First-principles data

compound & space group & case & method & remark & result \\
\hline
tantalum mononitride & P-6m2, no. 187 & rhenium-on-tantalum substitution, Δμ_i ≤ 0 and vacancy E_f ≥ 0 as the only bounds on the rich limits, no limits from other compounds & optB86b-vdW on r²SCAN geometries & not checked against measurements & solution energy of Re under Ta-rich conditions, relative to bulk Re 3.24 eV; solution energy of Re under N-rich conditions, relative to bulk Re 0.57 eV \\
zirconium disilicide & Cmcm, no. 63 & platinum-on-zirconium substitution & r²SCAN & not checked against measurements & solution energy of Pt relative to bulk Pt and bulk Zr 2.45 eV \\
titanium diboride & P6/mmm, no. 191 & carbon trapped by the titanium vacancy, 3 B adjacent to C, host B shifted off the ideal sites, including the cost of creating the vacancy, reference states: diamond for C, pure Ti for the removed atom & r²SCAN & not checked against measurements & solution energy without ZPE correction 7.87 eV \\
Ta2AlC & P63/mmc, no. 194 & fluorine trapped by the carbon vacancy, V_C-trapped F, 3 Ta/3 Al coordination, V_C formation counted, referenced to F2(g) and pure C & PBEsol on rescaled r²SCAN geometries & not checked against measurements; a site further from the vacancy may bind it more & solution energy without ZPE correction 0.88 eV; E_sol incl. r2SCAN ZPE 0.92 eV \\
vanadium aluminum carbide & P63/mmc, no. 194 & rhodium-on-carbon substitution & PBEsol on r²SCAN geometries & not checked against measurements & heat of solution of rhodium (references: bulk Rh, diamond-phase carbon) 5.30 eV \\
TaSi2 & P6222 & interstitial B, most stable site, B next to 4 Si and 4 Ta, B taken from α-rhombohedral B & r²SCAN & not checked against measurements & solution energy without ZPE correction 1.59 eV \\
interstitial Ir in amorphous SiOCN containing 11% H & - & charge state +2, E_F at midgap, averaged over the lowest-energy site of each cell & r²SCAN+rVV10 on r²SCAN geometries & not checked against measurements; the glass is a bond-switching model & E_sol (ref. bulk Ir) 6.33 eV; dissolution energy with respect to a free Ir atom -1.24 eV \\
TiTaN2 & I41/amd, no. 141 & beryllium-on-nitrogen substitution, ordered alloy & optB86b-vdW on r²SCAN geometries & not checked against measurements & heat of solution of beryllium (references: bulk Be, N2) 4.13 eV \\